Within r2SCAN+U, Cs3MnO3 [P-1] is found to have a nearest neighbours (Mn–O) of 1.86 Å and a nearest neighbours (Cs–O) of 2.84 Å.
MgNiF4 [I41md] was studied in r2SCAN+U, where its nearest neighbours (Mg–F) equals 1.98 Å and its nearest neighbours (Ni–F) equals 2.00 Å.
Rb2P2S6 [Immm] was studied in r2SCAN+rVV10, where its nearest neighbours (P–S) equals 1.97 Å and its nearest neighbours (Rb–S) equals 3.49 Å.
Within r2SCAN+rVV10, ordered Mg0.5Cd0.5Se [P-4m2] is found to have a nearest neighbours (Mg–Se) of 2.57 Å and a nearest neighbours (Cd–Se) of 2.64 Å.
Within DFT-r2SCAN, NaGeSbO5 [C2/c] is found to have a nearest neighbours (Ge–O) of 1.75 Å, a nearest neighbours (Sb–O) of 1.94 Å and a nearest neighbours (Na–O) of 2.27 Å.
La4Ni3O8 [I4/mmm] was studied in r2SCAN+U, where its nearest neighbours (Ni–O) equals 2.01 Å and its nearest neighbours (La–O) equals 2.38 Å.
K2LaCl5 [Pnma] was studied in r2SCAN+rVV10, where its nearest neighbours (La–Cl) equals 2.80 Å and its nearest neighbours (K–Cl) equals 3.13 Å.
Within DFT-r2SCAN, Mg2GaPN4 [Pmn21] is found to have a nearest neighbours (P–N) of 1.64 Å, a nearest neighbours (Ga–N) of 1.91 Å and a nearest neighbours (Mg–N) of 2.02 Å.